Calculated properties

compound; symmetry; method; result
Y10Ge3Sb3; P-62m; DFT (r2SCAN); "unscreened Drude plasma energy 2.17 eV; minimum unscreened ħω_p over polarizations 2.05 eV; lowest plasmon frequency 14.62 eV; solar absorptance at zero transmittance 55 %; T_vis of a 10 nm film 34 %; width of the photon-energy range with hyperbolic dispersion 0.00 eV"
ScPt8; I4/mmm; DFT (r2SCAN); "unscreened Drude plasma energy 6.01 eV; minimum unscreened ħω_p over polarizations 5.88 eV; negative of the ratio of the real to the imaginary part of the permittivity at 633 nm 0.54; solar absorptance at zero transmittance 29 %; T_vis of a 10 nm film 21 %; width of the photon-energy range with hyperbolic dispersion 0.00 eV"
SnBiSb2; P4/mmm; r2SCAN+rVV10; "unscreened Drude plasma energy 8.46 eV; minimum unscreened ħω_p over polarizations 8.20 eV; lowest plasmon frequency 5.11 eV; negative of the ratio of the real to the imaginary part of the permittivity at 633 nm 2.5; solar absorptance at zero transmittance 10 %; T_vis of a 10 nm film 17 %"
YRu4As12; Im-3; DFT (r2SCAN); "unscreened Drude plasma energy 1.57 eV; lowest plasmon frequency 19.84 eV; solar absorptance at zero transmittance 54 %; T_vis of a 10 nm film 24 %; average imaginary part of the interband relative permittivity (800–2500 nm) 9.3"
Mg4Pd3Au2; C2/m; DFT (r2SCAN); "unscreened Drude plasma energy 6.48 eV; minimum unscreened ħω_p over polarizations 6.31 eV; negative of the ratio of the real to the imaginary part of the permittivity at 633 nm 1.3; solar absorptance at zero transmittance 26 %; T_vis of a 10 nm film 41 %; width of the photon-energy range with hyperbolic dispersion 0.00 eV"
Ta2NbZn; P4/mmm; DFT (r2SCAN); "unscreened Drude plasma energy 5.07 eV; minimum unscreened ħω_p over polarizations 4.76 eV; lowest plasmon frequency 20.00 eV; negative of the ratio of the real to the imaginary part of the permittivity at 633 nm 0.09; solar absorptance at zero transmittance 39 %; T_vis of a 10 nm film 18 %"
ordered Zr0.5Ti0.5Ni; Amm2; DFT (r2SCAN); "unscreened Drude plasma energy 3.31 eV; minimum unscreened ħω_p over polarizations 2.97 eV; lowest plasmon frequency 15.17 eV; solar absorptance at zero transmittance 42 %; T_vis of a 10 nm film 21 %; width of the photon-energy range with hyperbolic dispersion 0.00 eV"
Hf2GeSb3; P-4m2; DFT (r2SCAN); "unscreened Drude plasma energy 3.62 eV; minimum unscreened ħω_p over polarizations 2.11 eV; lowest plasmon frequency 17.13 eV; solar absorptance at zero transmittance 47 %; T_vis of a 10 nm film 18 %; width of the photon-energy range with hyperbolic dispersion 0.00 eV"
Ba3Au2Al9; Immm; DFT (r2SCAN); "unscreened Drude plasma energy 3.00 eV; minimum unscreened ħω_p over polarizations 2.67 eV; lowest plasmon frequency 11.41 eV; solar absorptance at zero transmittance 41 %; T_vis of a 10 nm film 17 %; width of the photon-energy range with hyperbolic dispersion 0.00 eV"
Hf2CuIn; I4/mmm; DFT (r2SCAN); "unscreened Drude plasma energy 2.50 eV; lowest plasmon frequency 14.02 eV; solar absorptance at zero transmittance 45 %; T_vis of a 10 nm film 30 %; width of the photon-energy range with hyperbolic dispersion 0.00 eV; average imaginary part of the interband relative permittivity (800–2500 nm) 41"
La6Ru2RhPt; R3; DFT (r2SCAN); "unscreened Drude plasma energy 2.51 eV; minimum unscreened ħω_p over polarizations 2.39 eV; lowest plasmon frequency 10.28 eV; solar absorptance at zero transmittance 45 %; T_vis of a 10 nm film 22 %; width of the photon-energy range with hyperbolic dispersion 0.00 eV"
La8As3Te4Se; R-3m; r2SCAN+rVV10; "unscreened Drude plasma energy 3.00 eV; minimum unscreened ħω_p over polarizations 2.55 eV; lowest plasmon frequency 1.53 eV; photon-energy span of the clear window above the plasmon 0.00 eV; solar absorptance at zero transmittance 61 %; T_vis of a 10 nm film 67 %"
NiPt2Sn4; C2/m; DFT (r2SCAN); "unscreened Drude plasma energy 5.33 eV; minimum unscreened ħω_p over polarizations 4.35 eV; lowest plasmon frequency 15.09 eV; negative of the ratio of the real to the imaginary part of the permittivity at 633 nm 0.30; solar absorptance at zero transmittance 34 %; T_vis of a 10 nm film 23 %"
Ca3AgSn12; P4/mmm; DFT (r2SCAN); "unscreened Drude plasma energy 5.03 eV; minimum unscreened ħω_p over polarizations 4.81 eV; lowest plasmon frequency 12.74 eV; negative of the ratio of the real to the imaginary part of the permittivity at 633 nm 1.7; solar absorptance at zero transmittance 17 %; T_vis of a 10 nm film 18 %"
Cu11Sb3; Amm2; DFT (r2SCAN); "unscreened Drude plasma energy 4.69 eV; minimum unscreened ħω_p over polarizations 3.73 eV; lowest plasmon frequency 15.53 eV; negative of the ratio of the real to the imaginary part of the permittivity at 633 nm 0.28; solar absorptance at zero transmittance 34 %; T_vis of a 10 nm film 19 %"
Ca2Pt4Zn5; Fmmm; DFT (r2SCAN); "unscreened Drude plasma energy 3.90 eV; minimum unscreened ħω_p over polarizations 2.23 eV; lowest plasmon frequency 11.08 eV; negative of the ratio of the real to the imaginary part of the permittivity at 633 nm 0.63; solar absorptance at zero transmittance 38 %; T_vis of a 10 nm film 33 %"